r²SCAN predicts that neutral vanadium on the iron site in V₂FeGa in Ama2 (32-atom supercell) has a DOS within ~0.4 eV of EF of 0.729 states/eV per atom.

HSE gives Ta3W3Mo in Cm a DOS within ~0.4 eV of EF of 0.541 states/eV per atom.

optB88-vdW gives C14 Laves phase BaMg₂ a DOS within ~0.4 eV of EF of 0.834 states/eV per atom.

r²SCAN predicts that a selenium-on-tellurium substitution (4-fold site) in pyrite-type Ir₃Te₈ in R3̄ (sublattice concentration 1/32) has a DOS within ~0.4 eV of EF of 0.314 states/eV per atom.

GGA-PBEsol predicts that a cadmium-on-nickel substitution in Ba₃Ni₂O₆ in I4/mmm (sublattice concentration 1/8) (remark: doubtful) has a DOS within ~0.4 eV of EF of 0.580 states/eV per atom, a spin polarisation near the Fermi level of -7.30 %, a net spin magnetization integrated over the cell of 3.381 Bohr magnetons and a largest local magnetic moment (spin contribution) of 0.967 Bohr magnetons.

MGGAC gives a carbon-on-nitrogen substitution (site 1 of 8) in ordered Zr₀.₅Ti₀.₅N in P4mm (with 12.5% carbon) a DOS within ~0.4 eV of EF of 0.392 states/eV per atom.

r²SCAN gives a platinum-on-iridium substitution in Fe₃Ir in R3̄m (sublattice concentration 1/8) a DOS within ~0.4 eV of EF of 0.485 states/eV per atom, a spin polarisation near the Fermi level of -29.98 %, a net spin magnetization integrated over the cell of 75.98 Bohr magnetons and a largest local magnetic moment (spin contribution) of 3.034 Bohr magnetons.

r²SCAN gives Ti₅VGa₆ in Immm a DOS within ~0.4 eV of EF of 0.604 states/eV per atom.